{"formula": "diffusion of the pair of substitutional Cu and a vacancy on Si sites along the (211) twin boundary in C11b MoSi2", "xc": "PBEsol", "remark": "not checked against measurements", "defect formation energy at the boundary minus that of the same defect in bulk MoSi2 [eV]": -1.75}